First-principles data

gaseous Ti(vinyl)(NMe2)3⁻, doublet, anion of: tris(dimethylamido)(vinyl)titanium | ωB97X-D3(BJ) | largest N-Ti-N angle 111 degrees